Computed values

revTPSS run on In4(P2S6)3 [P21/c] (remark: it relaxed far from the starting structure) finished: ΔHf = -0.40 eV per atom
rVV10 run on monoclinic Ba₆SbB₃S₁₂ [P2₁/c] finished: lattice parameter a = 12.983 Å, b lattice parameter = 21.236 Å, length of lattice vector c = 8.448 Å, interaxial angle β = 101.67 degrees